Within HSE06 on r²SCAN geometries, a Zn atom (neighbours O at 1.92, 1.96 and 1.97 Å; nearest metal Ga at 2.94 Å; 1.75 Å from the defect) with the most spin in its sphere at an O vacancy (charge +1; the missing O was bonded to 3 In and 1 Zn; nearest metals Zn at 1.8 Å, In at 2.2 Å, In at 2.4 Å, In at 2.5 Å and Zn at 3.0 Å) in non-crystalline InGaZnO4 (remark: not checked against measurements; a learned potential made the glass; the isotropic part lacks core polarization; this form is never the stable one in HSE06) is found to have an isotropic ⁶⁷Zn hyperfine coupling constant of 305 MHz, a principal ⁶⁷Zn hyperfine coupling constant of smallest magnitude of 294 MHz, a zinc-67 principal hyperfine parameter A of intermediate magnitude of 295 MHz and a principal value of A(⁶⁷Zn) with the largest magnitude of 325 MHz. brookite TiO2 with 2 Bi for Ti and 1 O vacancy in 16 formula units (lowest arrangement found, stress-free) was studied in HSE06 on r²SCAN+rVV10 geometries (remark: the same calculation in r2SCAN+rVV10 missed its lab check; the rutile cell can't hold a distortion that may lower it; these methods wrongly put other TiO2 phases below rutile; the brookite cell's phonons weren't tested), where its relative phase energy E − E(rutile) equals -76.3 meV per formula unit.